1. TiMoAl (space group #194): WC calculated Eg 0.00 eV
2. LaAuTe (space group P4/nmm): r2SCAN+SOC calculated Eg 0.00 eV